Q: What does PET-OMAD-S (machine-learned potential) give for MgHg₂S₃ (space group P3̄m1)?
A: The G_VRH is 13.34 GPa, the E_VRH is 37.75 GPa, the C11 is 111.1 GPa, the C12 is 54.16 GPa, the C13 is 54.72 GPa and the C33 is 111.6 GPa.

Task: estimate the PET-OMat-S (machine-learned potential) result for AuNiPd2 (space group P3m1).
Answer: G_VRH 42.19 GPa, E_VRH 116.4 GPa, C11 217.0 GPa, C12 143.6 GPa, C13 119.7 GPa and C33 246.5 GPa

Task: estimate the GFN1-xTB (tight binding) result for ZrSi3C4 (space group Amm2).
Answer: G_VRH 69.46 GPa, E_VRH 183.8 GPa, Voigt-Reuss-Hill Poisson ratio ν_VRH 0.323, longitudinal sound velocity v_l (polycrystalline) 8.451 km s⁻¹ and transverse wave speed c_T in a polycrystalline solid 4.319 km s⁻¹

Task: estimate the PET-OMat-S (machine-learned potential) result for ZrNiSi3 (space group Cmmm).
Answer: G_VRH 91.45 GPa, E_VRH 226.8 GPa, Voigt-Reuss-Hill Poisson ratio ν_VRH 0.240, longitudinal sound velocity v_l (polycrystalline) 7.204 km s⁻¹, transverse wave speed c_T in a polycrystalline solid 4.214 km s⁻¹ and Debye temperature Θ_D from the average sound velocity 562.8 K

Q: What does PBEsol give for Cu₃I₂ClBr₆ (space group C2/m)?
A: The G_VRH is 9.38 GPa, the E_VRH is 25.24 GPa, the Voigt-Reuss-Hill Poisson ratio ν_VRH is 0.346, the longitudinal sound velocity v_l (polycrystalline) is 2.796 km s⁻¹, the transverse wave speed c_T in a polycrystalline solid is 1.358 km s⁻¹ and the Debye temperature Θ_D from the average sound velocity is 153.2 K.

Q: What does MACE-MPA-0 (machine-learned potential) give for Ge₂Si₅C₅Sn₂ (space group R3m)?
A: The G_VRH is 52.37 GPa, the E_VRH is 135.9 GPa, the C11 is 164.0 GPa, the C12 is 62.58 GPa, the C13 is 81.71 GPa and the C33 is 255.2 GPa.

Q: What does MACE-MPA-0 (machine-learned potential) give for Be₂HgZnS₄ (space group Cm)?
A: The G_VRH is 32.25 GPa, the E_VRH is 84.05 GPa, the Voigt-Reuss-Hill Poisson ratio ν_VRH is 0.303, the longitudinal sound velocity v_l (polycrystalline) is 4.997 km s⁻¹, the transverse wave speed c_T in a polycrystalline solid is 2.655 km s⁻¹ and the Debye temperature Θ_D from the average sound velocity is 332.8 K.

Task: estimate the EAM (force field) result for PtPd₂Cu₉ (space group P4/mmm).
Answer: G_VRH 38.58 GPa, E_VRH 104.9 GPa, C11 148.4 GPa, C12 115.5 GPa, C13 112.0 GPa and C33 147.7 GPa

Q: What does r2SCAN give for Mg₂SnCdTe₄ (space group C2/m)?
A: The G_VRH is 27.42 GPa, the E_VRH is 69.43 GPa, the Voigt-Reuss-Hill Poisson ratio ν_VRH is 0.266, the longitudinal sound velocity v_l (polycrystalline) is 3.855 km s⁻¹, the transverse wave speed c_T in a polycrystalline solid is 2.177 km s⁻¹ and the Debye temperature Θ_D from the average sound velocity is 236.4 K.

Q: What does EAM (force field) give for NiPtCu₆ (space group P4/mmm)?
A: The G_VRH is 61.27 GPa, the E_VRH is 161.8 GPa, the C11 is 248.9 GPa, the C12 is 69.54 GPa, the C13 is 129.8 GPa and the C33 is 194.8 GPa.

Q: What does PET-OMat-S (machine-learned potential) give for MoRh₃Co₂ (space group P6̄m2)?
A: The G_VRH is 102.7 GPa, the E_VRH is 261.7 GPa, the C11 is 332.1 GPa, the C12 is 132.6 GPa, the C13 is 112.4 GPa and the C33 is 358.3 GPa.

Q: What does Stillinger-Weber (force field) give for Cd₃ZnS₂Te₂ (space group Pmm2)?
A: The G_VRH is 26.57 GPa, the E_VRH is 68.61 GPa, the Voigt-Reuss-Hill Poisson ratio ν_VRH is 0.291, the longitudinal sound velocity v_l (polycrystalline) is 4.085 km s⁻¹, the transverse wave speed c_T in a polycrystalline solid is 2.217 km s⁻¹ and the Debye temperature Θ_D from the average sound velocity is 243.3 K.

Task: estimate the SevenNet-0+D3(BJ) (machine-learned potential) result for Rb₂KNbO₄ (space group I4̄2m).
Answer: G_VRH 6.77 GPa, E_VRH 18.91 GPa, C11 41.15 GPa, C12 26.96 GPa, C13 26.57 GPa and C33 35.95 GPa

Q: What does PET-OMat-S (machine-learned potential) give for Zn₃STe₂ (space group Imm2)?
A: The G_VRH is 24.74 GPa, the E_VRH is 63.32 GPa, the Voigt-Reuss-Hill Poisson ratio ν_VRH is 0.280, the longitudinal sound velocity v_l (polycrystalline) is 3.976 km s⁻¹, the transverse wave speed c_T in a polycrystalline solid is 2.198 km s⁻¹ and the Debye temperature Θ_D from the average sound velocity is 245.7 K.

Q: What does PET-OMAD-S (machine-learned potential) give for BaCa₃Mg₄Sb₄H₄ (space group I4mm)?
A: The G_VRH is 22.76 GPa, the E_VRH is 57.11 GPa, the C11 is 70.43 GPa, the C12 is 26.14 GPa, the C13 is 27.30 GPa and the C33 is 50.82 GPa.

Task: estimate the EAM (force field) result for tungsten (space group Fm3̄m) (remark: doubtful: the cell is unstable against strain in DFT).
Answer: G_VRH 69.49 GPa, E_VRH 183.1 GPa, C11 219.8 GPa, C12 140.5 GPa, C44 101.2 GPa and Voigt-Reuss-Hill Poisson ratio ν_VRH 0.317
In experiments on W (Im-3m), the shear modulus is 160.6 GPa (293 K) and the Young's modulus is 400 GPa (bulk). In experiments on W (cubic, Im-3m), the Poisson's ratio is 0.2799 (298 K).